Q: What does DFT (PBEsol) give for the (010) surface of In2S3 (Fddd) (5.4 Å film)?
A: The EA is 4.12 eV.

Task: estimate the HISS result for CoNi<sub>2</sub>Pt<sub>2</sub>Si<sub>4</sub> (P3m1, No. 156).
Answer: theoretical electronic band gap 0.00 eV